{"compound": "Ga2Al2NP3", "space_group": "Cm", "method": "PBE", "formation energy from the elements [eV atom⁻¹]": -0.52}
{"compound": "cubic Th₄As₃P", "space_group": "Im3̄m", "method": "PBEsol", "formation energy from the elements [eV atom⁻¹]": -1.17}
{"compound": "monoclinic HfZrS₄", "space_group": "P2/m", "system": "ultrathin sheet, thickness of 2 layers", "method": "vdW-DF-cx", "theoretical band-gap energy [eV]": 0.95}
{"compound": "Fe7Mo6", "space_group": "R-3m", "system": "V substituting for Mo (15-fold site), 16.7% V", "method": "PBEsol", "remark": "doubtful", "electronic density of states near the Fermi level (within about 0.4 eV) [states/eV per atom]": 1.216, "spin polarization P close to the Fermi level [%]": -6.93, "net μ_spin per cell [μB]": 2.762, "highest spin moment of any atom [μB]": 1.044}